compound; system; theory; remark; C_Q (e²qQ/h) of ⁶⁷Zn [MHz]
underdense amorphous InGaZnO4 of density 4.75 g/cm³; "Zn atom (bonded to 4 O; 3.30 Å from the defect) at an O vacancy holding two H (charge 0; as two H on metals; the missing O was bonded to 1 In and 3 Zn; nearest metals Zn at 1.9 Å, In at 2.0 Å, Zn at 2.1 Å, Zn at 2.9 Å and Zn at 3.1 Å)"; LAK on r²SCAN geometries; "such values missed their lab check; a learned potential made the glass"; -21.6